Zn3AsCl3 (Pm), phosphorus substituting for arsenic (P(As)), site fraction 1/4
functional: DFT-r2SCAN
lattice constant a: 6.519 Å
lattice constant b: 4.012 Å
lattice constant c: 6.714 Å
mean distance from the doped site to its 4 nearest neighbours: 2.268 Å
change in volume per atom: -1.257 %

BaAg3In, (100) film, about 8 Å thick
functional: DFT-PBEsol
lattice constant a: 4.998 Å
lattice constant b: 10.08 Å
mean distance to the nearest neighbour: 2.841 Å
height between the outermost atoms: 5.352 Å

Ca2Pt2In3Sn (Cm)
functional: DFT-r2SCAN
lattice constant a: 10.62 Å
lattice constant b: 4.427 Å
lattice constant c: 7.702 Å

ScMoB2 (Amm2)
functional: DFT-r2SCAN
lattice constant a: 3.105 Å
lattice constant b: 3.258 Å
lattice constant c: 9.021 Å
density: 5.914 g/cm³
mean distance to the nearest neighbour: 2.097 Å
shortest distance between two atoms: 1.816 Å